Simulation summary

We ran DFT (r2SCAN) on a neutral Li vacancy in ferroelectric LiNbO3 (R3c) (40-atom cell, from the pure elements) and found that its defect formation energy is 5.62 eV. We ran PW91 on a neutral v_P center (site 1 of 3) in Al₂PAs (Cm, monoclinic) (36-atom cell, from the pure elements) (remark: doubtful: it includes the strain energy of another functional's geometry) and found that its defect formation energy is 4.09 eV. When a neutral C interstitial in HfNbW2C3 (R3m) (28-atom cell, from the pure elements) is calculated with PET-OMat-S (machine-learned potential), the defect formation energy is -0.07 eV. We ran DFT (PBE) on a neutral Mg_Li center in LiMgPt₄ (P6̄, hexagonal) (36-atom cell, from the pure elements) (remark: doubtful: it includes the strain energy of another functional's geometry) and found that its defect formation energy is 0.08 eV. We ran DFT (PBEsol) on a neutral Sn vacancy in Ta6SnPb (Pm-3) (32-atom cell, from the pure elements) and found that its defect formation energy is 4.74 eV. We ran SevenNet-0 (machine-learned potential) on a neutral Nᵢ center in fluorite-type cobalt disilicide (Fm3̄m, cubic) (24-atom cell, Si-rich) and found that its defect formation energy is 1.36 eV. We ran DFT (PBE) on a neutral v_O center (site 1 of 3) in Ge₃SiO₈ (Immm, orthorhombic) (36-atom cell, from the pure elements) and found that its defect formation energy is 4.28 eV. We ran DFT (PBE) on a neutral Ga vacancy in InGa2Sb3 (Cm) (30-atom cell, from the pure elements) (remark: doubtful) and found that its defect formation energy is 2.04 eV.